Within r²SCAN, the (111) surface of Ti6PtBi (Pm-3) is found to have a work function of 3.40 eV. A (10-11) slab of Ta₈Sn intermetallic (R-3) was studied in r²SCAN, where its work function equals 4.12 eV. Within r²SCAN, the Chevrel phase ErMo₆S₈(10-10) surface is found to have a work function of 5.09 eV. A (011) slab of lithium barium cadmium phosphide Li₂Ba₄Cd₃P₆ (Cmcm) was studied in r²SCAN, where its work function equals 2.54 eV. Within r²SCAN, a (131) slab of thorium digermanide (ThGe₂) (Cmmm) is found to have a work function of 3.66 eV. Within r²SCAN, a (111) slab of Ti₃Cu intermetallic (P4/mmm) is found to have a work function of 3.74 eV. Within r²SCAN, a (110) slab of SrNi₄Sn₂ intermetallic (I4/mcm) (without spin polarization) is found to have a work function of 2.33 eV. A (10-10) slab of HfRe₂ intermetallic (P6₃/mmc) was studied in r²SCAN, where its work function equals 4.07 eV.